{"formula": "Ge2O6Sn", "sg": "C222, orthorhombic", "xc": "MACE-MPA-0 (machine-learned potential)", "remark": "without LO-TO splitting", "ω_max(Γ) [cm⁻¹]": 906}
{"formula": "Al4As2PSb", "sg": "R3m, rhombohedral", "case": "uniaxial strain ε = +0.5% along [0001]", "xc": "DFT (r2SCAN)", "remark": "without LO-TO splitting", "ω_max(Γ) [cm⁻¹]": 429}